When cubic Y2HgS4 in Fd-3m is calculated with r2SCAN+rVV10, the me* is 0.16 m_0.
When monoclinic AgBi5Nb4O18 in Cm is calculated with DFT-r2SCAN, the me* is 1.60 m_0.
When Ca2SiF8 in C2/m is calculated with DFT-r2SCAN, the me* is 0.60 m_0.
When rhombohedral SrMg3Cl8 in R-3m is calculated with r2SCAN+rVV10, the me* is 0.47 m_0.
We ran DFT-r2SCAN on orthorhombic pentasodium aluminate (Na5AlO4) in Pbca and found that its me* is 0.43 m_0.
When trigonal TlAgTeF6 in P3 is calculated with DFT-r2SCAN, the me* is 1.10 m_0.
We ran DFT-r2SCAN on monoclinic SrSn(AsO4)2 in C2/m and found that its me* is 0.47 m_0.
When monoclinic Li2Mo(PO4)2 in Cc is calculated with r2SCAN+U, the me* is 17.00 m_0.
When trigonal CaPtTeO6 in P-31c is calculated with DFT-r2SCAN, the me* is 4.00 m_0.
When Ba3Pb(SO4)4 in Pm is calculated with DFT-r2SCAN, the me* is 3.10 m_0.
When monoclinic Na2MnPa2Se6 in C2/m is calculated with r2SCAN+rVV10, the me* is 4.60 m_0.
We ran r2SCAN+rVV10 on trigonal NaCaYCl6 in P-31c and found that its me* is 1.80 m_0.
We ran DFT-r2SCAN on trigonal Ca3Cr2H12 in P-3m1 and found that its me* is 5.10 m_0.
We ran r2SCAN+rVV10 on triclinic C26H18Br2N2Ni in P-1 and found that its me* is 12.00 m_0.
When C11H9N3O2S in P21 is calculated with r2SCAN+rVV10, the me* is 4.60 m_0.
When monoclinic FrRb(O2)2 in C2/m is calculated with DFT-r2SCAN, the me* is 2.70 m_0.
We ran r2SCAN+rVV10 on tetragonal Fr2ScBr5 in P4/mmm and found that its me* is 3.30 m_0.
We ran r2SCAN+rVV10 on LuTeI in P3m1 and found that its me* is 0.60 m_0.
We ran r2SCAN+U+rVV10 on monoclinic TlMnBr6 in C2/m and found that its me* is 3.20 m_0.
When monoclinic C13H13FO4 in P2_1 is calculated with r2SCAN+rVV10, the me* is 4.50 m_0.
We ran r2SCAN+rVV10 on Tl3CuO2 in Pnnm and found that its me* is 0.35 m_0.
When La2MoN4 in P21/c is calculated with DFT-r2SCAN, the me* is 1.50 m_0.
We ran r2SCAN+rVV10 on trigonal Rb3Li2PbCl9 in P-3m1 and found that its me* is 0.54 m_0.
When monoclinic RbKSe5 in Cm is calculated with r2SCAN+rVV10, the me* is 0.54 m_0.
When tetragonal Ba2HfZrN4 in P4mm is calculated with DFT-r2SCAN, the me* is 0.34 m_0.
When Cr(NH3)F3 in Aem2 is calculated with r2SCAN+U+rVV10, the me* is 1.30 m_0.
When CeBr3F in Pmma is calculated with r2SCAN+rVV10, the me* is 20.00 m_0.
When Cs5AgO2Se in P4/mmm is calculated with r2SCAN+rVV10, the me* is 1.20 m_0.
We ran r2SCAN+rVV10 on RbBiCuCl6 in C2 and found that its me* is 7.20 m_0.
When C14H20N2S2 in P-1 is calculated with r2SCAN+rVV10, the me* is 4.30 m_0.
When tetragonal manganese gallate (MnGa2O4) in I-4 is calculated with r2SCAN+U, the me* is 0.36 m_0.
When orthorhombic Hg3Tl2S2 in Cmmm is calculated with r2SCAN+rVV10, the me* is 0.39 m_0.